Simulation summary

At the PBEsol level, TiS (P63/mmc) shows an intrinsic resistivity at 300 K of 35 μΩ-cm.
According to r2SCAN+U, tetragonal CrF₄Li₃ (P4/mmm, #123) has a mass density of 2.66 g/cm³, a formation energy with respect to competing phases of 333 meV/atom and a Fermi-level density of states of 0.13 per eV per atom.
At the r2SCAN level, KB5C (P4/nmm) shows an εs of 7.
At the r2SCAN level, orthorhombic GaY (Cmcm, #63) shows a mass density of 5.51 g/cm³, a formation energy with respect to competing phases of -34 meV/atom, an E_coh of 4.24 eV/atom and a Fermi-level density of states of 0.53 per eV per atom.